DFT results

Mn substituting for Si at the (113) twin boundary in C54 TiSi2 (1.4 solute atoms per nm², with a the shortest axis and c the longest) was studied in PBEsol (remark: not checked against measurements), where its E_seg (best site, relative to the matching site in bulk TiSi2, negative if bound) equals -2.38 eV.